{"compound": "NbPdAl", "space_group": "I4mm, no. 107", "method": "DFT (PBEsol)", "remark": "without LO-TO splitting", "top optical phonon [cm-1]": 346}
{"compound": "TaIr3Al2", "space_group": "P4/mmm", "method": "optPBE-vdW", "remark": "without LO-TO splitting", "top optical phonon [cm-1]": 384}